Within PBEsol, Li3Ga2 (#166) (r2SCAN structure) is found to have a ballistic conductance per unit area across the (0001) plane of 0.429 ×10¹⁵ S/m², a ballistic conductance per unit area across the (10-10) plane of 0.502 ×10¹⁵ S/m², a ballistic conductance per unit area across the (11-20) plane of 0.501 ×10¹⁵ S/m² and a ballistic conductance per unit area across the (10-11) plane of 0.487 ×10¹⁵ S/m². A surface Mo atom (bonded to 2 O and 10 Mo, and to C of the adsorbate; 1.1 Å below the adsorbate-free surface's top heavy atom) beside reacted AlMe2Cl (split into CH3AlCl (on Mo and O) and CH3 (on Mo)) on Mo(110) with half a monolayer of O adsorbed at three-fold hollows in a (2×1) pattern (coverage 0.89 per nm²) was studied in RPBE ΔSCF on r²SCAN+rVV10 geometries (remark: its lab check passed, but had no case like this; other products may be lower), where its binding energy of the Mo 3d5/2 photoemission line (zero at the Fermi level, calibrated using one measured line) equals 228.31 eV and its Mo 3d5/2 binding energy shift relative to the substrate peak equals 0.41 eV.